Calculated properties

| crystal | case | functional | remark | result |
|---|---|---|---|---|
| amorphous SrTiO3 | reaction Ti-O + NH3 → Ti-NH2 + H-O of one molecule with one Ti-O bond, at one 1.83 Å bond picked as typical, with the attacked Ti bonded to 5 O, and the leaving O to 2 Ti and 2 Sr at angles of 90°, 94° and 129° to the bond | r2SCAN+rVV10 | a learned potential made the glass; other bonds change too; the attacked bond doesn't fully break | zero-point energy (ZPE) contribution to the transition state energy, referenced to the isolated molecule and the empty glass -0.02 eV; zero-point vibrational energy correction to the reaction energy (isolated molecule and bare glass as reactants) 0.08 eV |
| CH$_{2}$-bridged OSG (SiCOH) with CH$_{2}$ at 25% of the bridging sites (modeled as Si$_{32}$C$_{16}$O$_{48}$H$_{32}$) | reaction Si-C + H2S → Si-SH + H-C of one molecule with one Si-C bond, one representative site, d(Si–C) = 1.84 Å, attacked Si bound to 3 O + 1 C, leaving C to 2 H + 2 Si, ∠Si–C–X = 110°, 110°, 110° | r2SCAN+rVV10 | the glass is a bond-switching model; other bonds change too | zero-point energy (ZPE) contribution to the transition state energy, referenced to the isolated molecule and the empty glass 0.03 eV |
| OH-containing amorphous SiO$_{2}$ (OH/Si molar ratio 1/6, cell composition Si$_{36}$O$_{75}$H$_{6}$) | reaction Si-O + HBr → Si-Br + H-O of one molecule with one Si-O bond, at one Si–O–Si linkage of 141°, 1.61 Å breaking bond selected for a low-energy final state, target Si bonded to 4 O, leaving O to 2 Si | r2SCAN+rVV10 | the glass is a bond-switching model; rough, as the saddle's unstable mode wasn't resolved | zero-point energy (ZPE) contribution to the transition state energy, referenced to the isolated molecule and the empty glass 0.08 eV |
| β-Si$_{3}$N$_{4}$(0001) with 6.0 × 10¹⁴ NH$_{2}$/cm² and 6.0 × 10¹⁴ NH/cm² | etch step (*N)2(*NH)Si(OCH3) + HCl(g) → (*N)2(*NH)SiCl + CH3OH(g) (HCl replacing OCH3), lateral cell size: 1.50 nm² | r2SCAN+rVV10 | the saddle may be that of another motion | ZPE correction to the transition-state energy relative to the separated reactants 0.09 eV |
| amorphous SiCN:H dielectric whose H atomic fraction is 21% (represented by Si$_{46}$N$_{32}$C$_{26}$H$_{28}$) | reaction Si-H + H2 → Si-H + H2 of one molecule with one Si-H bond, r(Si–H) = 1.49 Å, one bond selected for low E$_{TS}$, attacked Si CN = 1 (H) + 1 (N) + 2 (C), leaving H CN = 1 (Si) | r2SCAN+rVV10 | the glass is a bond-switching model; other bonds change too; this glass's gap and easiest reactions may be those of defects | zero-point energy (ZPE) contribution to the transition state energy, referenced to the isolated molecule and the empty glass 0.10 eV |
| amorphous La2Hf2O7 | reaction La-O + NH3 → La-NH2 + H-O of one molecule with one La-O bond, at one 2.43 Å bond picked for a low transition state, with the attacked La bonded to 5 O, and the leaving O to 1 Hf and 2 La at angles of 118° and 129° to the bond | r2SCAN+rVV10 | a learned potential made the glass; other bonds change too; the attacked bond doesn't fully break | zero-point energy (ZPE) contribution to the transition state energy, referenced to the isolated molecule and the empty glass -0.03 eV; zero-point vibrational energy correction to the reaction energy (isolated molecule and bare glass as reactants) 0.08 eV |
| Hf$_{2}$Si$_{2}$O$_{5}$N$_{2}$ glass | reaction Si-O + NH3 → Si-NH2 + H-O of one molecule with one Si-O bond, scission of a representative 1.6 Å Si–O bond, attacked Si attached to 2 O and 2 N, leaving-group O to 1 Si and 2 Hf at 94° and 154° relative to the scissile bond | r2SCAN+rVV10 | a learned potential made the glass; other bonds change too; the highest of 3 saddles; rough, as the saddle's unstable mode wasn't resolved; a higher saddle may lie on the way | zero-point energy (ZPE) contribution to the transition state energy, referenced to the isolated molecule and the empty glass 0.09 eV |
| Si$_{4}$O$_{5}$N$_{2}$ glass | reaction Si-O + HBr → Si-Br + H-O of one molecule with one Si-O bond, scission of one 1.62 Å bond chosen for its low-lying transition state, with 2 O and 2 N around the attacked silicon and 2 Si subtending 132° at the leaving oxygen | r2SCAN+rVV10 | a learned potential made the glass; the attacked bond doesn't fully break | zero-point energy (ZPE) contribution to the transition state energy, referenced to the isolated molecule and the empty glass 0.09 eV; zero-point vibrational energy correction to the reaction energy (isolated molecule and bare glass as reactants) 0.13 eV |
| La$_{2}$Si$_{2}$O$_{7}$ glass | reaction Si-O + NH3 → Si-NH2 + H-O of one molecule with one Si-O bond, one representative site: d(Si–O) = 1.71 Å, attacked Si neighbors 4 O, leaving O neighbors 2 Si + 1 La, ∠Si–O–X = 88°, 127° from this bond | r2SCAN+rVV10 | a learned potential made the glass; other bonds change too; the highest of 2 saddles; rough, as the saddle's unstable mode wasn't resolved; includes a lasting rearrangement of the glass; a higher saddle may lie on the way | zero-point energy (ZPE) contribution to the transition state energy, referenced to the isolated molecule and the empty glass 0.10 eV |
| hydroxylated monoclinic HfO$_{2}$($\bar{1}$11) with 2.3 terminal OH, 2.3 bridging OH and 2.3 H$_{2}$O per nm² | reaction O-H* + AlMe2(OiPr) → O-AlMe(OiPr)* + CH4 (first ligand exchange), 1.31 nm² simulation cell | r2SCAN+rVV10 | - | zero-point energy correction to the transition-state energy relative to the separated reactants -0.03 eV; ZPE contribution to the overall reaction energy, with reactants and products both at infinite separation 0.02 eV |
| θ-TaN(0001), with a full layer of NH in the places of the next N | reaction N-Ta(NMe2)4* + H → N-Ta(NMe2)3(NMeCH2)* + H2 (hydrogen abstraction by a radical; following N-H* + Ta(NMe2)5 → N-Ta(NMe2)4* + HNMe2; the grafted Ta is bonded to one N of the surface), 0.89 nm² simulation cell | r2SCAN+rVV10 | its electronic state is in doubt | zero-point energy correction to the transition-state energy relative to the separated reactants -0.04 eV; zero-point correction to E$_{ads}$ before reaction 0.02 eV; ZPE contribution to the overall reaction energy, with reactants and products both at infinite separation -0.07 eV |
| GeS$_{2}$ glass | reaction Ge-S + NH3 → Ge-NH2 + H-S of one molecule with one Ge-S bond, at one Ge–S–Ge linkage of 89°, 2.42 Å breaking bond selected for a low-energy final state, target Ge bonded to 2 S, leaving S to 2 Ge | r2SCAN+rVV10 | a learned potential made the glass; the highest of 2 saddles; includes a lasting rearrangement of the glass | zero-point energy (ZPE) contribution to the transition state energy, referenced to the isolated molecule and the empty glass -0.04 eV |